ZnBiCl (Cmcm, No. 63)
functional: LDA
remark: without LO-TO splitting
highest phonon wavenumber at q = 0 (without LO–TO splitting): 237 cm-1

Ni3PtSi8 (Pm-3m, No. 221)
functional: OFR2
atomic volume: 14 Å³ per atom

wurtzite BAs (P63mc), -0.5% biaxial strain in the (10-10) plane
functional: DD-r2SCANH
calculated E_g^dir: 2.961 eV
lab value: unstrained BAs (F-43m): smallest direct gap 4.12 eV (298 K, ellipsometry)

PtIr2 (P-3m1)
functional: r²SCAN
bulk modulus B: 337 GPa